Calculated properties

Task: estimate the HSE06 result for Mo16AgAu (C2/m).
Answer: calculated band gap 0.00 eV

Task: estimate the PBEsol result for CuPtNiGa (P4/nmm).
Answer: lowest optical phonon at the zone centre (negative if imaginary) 85.19 cm⁻¹

Q: What does PBEsol+U give for Mg₂O₆TiZr (P4/mmm)?
A: The mean electron effective mass is 0.27 m_e.

Task: estimate the r2SCAN result for PtTe₅ (Cmmm).
Answer: volume 31.5 Å³/atom

Task: estimate the PET-OMat-S (machine-learned potential) result for Co₂Y₃Zn₄ (P6̄).
Answer: bulk modulus 76 GPa

Task: estimate the SevenNet-l3i5 (machine-learned potential) result for MoNbTaW (F4̄3m) (ε_[001] = +1.5%, uniaxial).
Answer: volume 17.1 Å³/atom

Q: What does r2SCAN give for In₂N₅Sc₂Y (R3m) (ε_[0001] = +0.5%, uniaxial)?
A: The lattice constant a is 3.297 Å, the lattice constant c is 40.19 Å, the density is 6.299 g/cm³, the mean distance to the nearest neighbour is 2.312 Å, the shortest distance from In to its first shell of neighbours is 2.329 Å and the longest distance from In to its first shell of neighbours is 2.348 Å.

Q: What does HSE06+D3(BJ) give for Mo₃NbSe₆Te₂ (P3m1) (at a pressure of 4 GPa)?
A: The calculated band gap is 0.00 eV.